DFT results

low-temperature orthorhombic La2NiO4, Pb replacing La, Pb doping level: 12.5% by DFT-PBEsol → lattice constant a 5.352 Å, lattice constant b 12.62 Å, lattice constant c 5.355 Å, mean distance from the doped site to its 8 nearest neighbours 2.702 Å, change in volume per atom -0.291 %
orthorhombic Hf3Pd2NiGaAl2 (Amm2), (010) surface plane, film 12.2 angstroms in thickness by DFT-r2SCAN → surface energy 2.15 J/m2
trigonal MgO (P3m1), Cl replacing O (site 4 of 6), 1/24 substitution by DFT-HSE06 (remark: doubtful: the k-mesh, or the interpolation on it, may be too coarse) → theoretical widest gap near the Fermi level 4.630 eV; vs expt.: undoped MgO (magnesia, Fm-3m): band gap 7.8 eV
PbCd3S4 (Cm), Se substituting for S (next to 3 Cd), 1 in 16 by DFT-r2SCAN → substitution energy 0.21 eV